When trigonal Fe6 Ge2 Si3 Sn1 (P3m1) is calculated with DFT-PBE, the magnetic moment is 0.53 μB per atom.

We ran DFT (r2SCAN) on NiVF5 (C2/c) and found that its magnetic moment is 0.57 μB per atom.

We ran DFT-PBEsol on MoCrBi4 (C2) (+2% uniaxial strain along [001]) and found that its magnetic moment is 0.00 μB per atom.

We ran DFT-PBE on orthorhombic Mn3 Pb6 Sr1 (Cmcm) and found that its magnetic moment is 0.96 μB per atom.

We ran DFT-PBE on orthorhombic Fe1 Mn3 Ni1 Pd3 (Imm2) (+1.5% uniaxial strain along [100]) (remark: not the ground state) and found that its magnetic moment is 2.05 μB per atom.

We ran DFT-PBEsol on trigonal Cu1 Mg2 O3 (P-3m1) and found that its magnetic moment is 0.17 μB per atom.

Measurements on Ni (bcc, Im-3m) find a saturation moment per atom of 0.52 μB (film, grown on GaAs(100), thickness up to 3.5 nm). We ran RPBE on cubic nickel (Im-3m) and found that its magnetic moment is 0.56 μB per atom.

When orthorhombic Co2 Fe1 Pt3 (Pmmm) is calculated with DFT-PBE, the magnetic moment is 1.31 μB per atom.

When tetragonal Al1 O6 Sm2 Ti1 (P4/mmm) (at 4.5 GPa) is calculated with SCAN, the magnetic moment is 1.10 μB per atom.

We ran DFT-PBEsol on hexagonal Co3 Pd1 (P-6m2) and found that its magnetic moment is 1.38 μB per atom.

We ran PBE+D3(BJ) on monoclinic Bi1 Se2 Te2 V1 (P2/m) and found that its magnetic moment is 0.00 μB per atom.

When trigonal vanadium diiodide (P-3m1) is calculated with HSEsol, the magnetic moment is 1.00 μB per atom.

When LiLaVO4 (P4/nmm) (spins ferromagnetic) is calculated with DFT-PBE, the magnetic moment is 0.11 μB per atom.

We ran DFT (r2SCAN) on RhMn3O6 (P21/c) and found that its magnetic moment is 1.20 μB per atom.

We ran DFT-PBE on tetragonal Cd1 Fe4 P4 S1 (I4/mmm) and found that its magnetic moment is 0.34 μB per atom.

When tetragonal Cr1 Mo1 O6 Sr2 (P4/mmm) is calculated with DFT (LDA) (remark: not the ground state), the magnetic moment is 0.19 μB per atom.